Simulation summary

The reaction O-H* + AlCl3 → O-AlCl2* + HCl (first ligand exchange) on hydroxylated HfO₂(1̄11) of the monoclinic phase, with 2.3 terminal and 2.3 bridging OH groups and 2.3 H₂O per nm² (calculated in a cell of 1.31 square nanometers) was studied in HSE06-D3(BJ)//r2SCAN+rVV10 (remark: r2SCAN+rVV10 missed its lab check on barriers; other bonds change too), where its activation barrier (from the adsorbed state) equals 0.81 eV, its transition-state energy (relative to the separated reactants) equals -2.38 eV, its reverse barrier (from the adsorbed products) equals 0.49 eV and its overall barrier (largest rise from any state to a later one, desorption included) equals 0.99 eV.